DFT results

* In$_2$ScAlN$_4$ (space group I-42m), constrained to the In$_2$GaAlN$_4$ lattice: DFT (PBE) nearest-neighbor distance averaged over all atoms 1.978 Å, average nearest-neighbor distance at the 4-coordinate Sc site 2.080 Å